Simulation summary

DFT-r2SCAN run on LaRhCuSn2 [P2_1/m] finished: hyperbolic spectral bandwidth Δ(ħω) = 0.00 eV, average interband ε₂ between 800 and 2500 nm = 29
DFT-r2SCAN run on Sc8CAs3Te4 [R-3m] finished: formation energy = -1.37 eV per atom
r2SCAN+rVV10 run on GaTeSe2 [P1] finished: nearest-neighbour Ga–Se distance = 2.38 Å, nearest-neighbour Te–Se distance = 2.57 Å
r2SCAN+rVV10 run on Cs2RhCl6 [Fm-3m] finished: total magnetic moment per atom = 0.11 μB/atom